First-principles data

Crystal  Space group  Functional  Result
Cl2NbS2  C2/m, monoclinic  r2SCAN+rVV10  band-gap shift per unit pressure -43.2 meV/GPa; computed ∂Eg/∂(ln V) 1.03 eV; computed direct-gap volume deformation potential aV 1.03 eV; inverse volume compressibility 23.8 GPa
FO3V2  Amm2, orthorhombic  r2SCAN+U  average Bader charge of V 2.12 e; average Bader charge of O -1.15 e; average Bader charge of F -0.78 e
ClN12P6Zn3  R3m, rhombohedral  r2SCAN  enthalpy of formation -0.56 eV atom⁻¹
KLiSn  I4/mmm, tetragonal  r2SCAN  dip position in the reflection spectrum 730 nm; dip reflectivity R_dip 17 %